Simulation summary

At the r2SCAN+D3(BJ) level, AlAsSiSe (P3m1) (+2% uniaxial strain along [11-20]) shows a lowest zone-center optical phonon frequency (negative if imaginary) of 69.01 cm-1.